## Cd5ZnSSe5 (space group P3m1), -1% biaxial strain in the (0001) plane
PBEsol results
theoretical bandgap: 0.48 eV

## Mg2AlTaO6 (space group R3), constrained to the Mg2ScTaO6 lattice
r2SCAN results
theoretical bandgap: 4.70 eV

## LaNiSb (space group P6_3/mmc), +3.6% biaxial strain parallel to (10-10), zero out-of-plane strain
WC results
theoretical bandgap: 0.00 eV

## Cd5MgSTe5 (space group Pmm2)
PBEsol+U results
theoretical bandgap: 0.74 eV

## PtTaNbTe6 (space group Cm), +3% biaxial strain in the (001) plane, other dimensions held
HSE06 results
theoretical bandgap: 0.00 eV

## KLiCrO4 (space group I-4), +2% biaxial strain parallel to (001), zero out-of-plane strain
HSE03 results
theoretical bandgap: 4.29 eV

## C12H12N2Te2 (space group P-1), uniaxial [001] strain of +1.5%
r²SCAN+D3(BJ) results
theoretical bandgap: 1.56 eV

## Hg3Zn3S2Se4 (space group Cm)
HSEsol results
theoretical bandgap: 0.98 eV